Calculated properties

Compound, Space group, Method, net magnetic moment μ [Bohr magnetons per atom]
CoSeO3·H2O, P21/c, r²SCAN+U+rVV10, 0.00
MgRhF6, C2/m, r²SCAN+rVV10, 0.12
NiIrF6, P-31c, r2SCAN meta-GGA, 0.38
MoCr2MnAl2, P4mm, r2SCAN meta-GGA, 0.19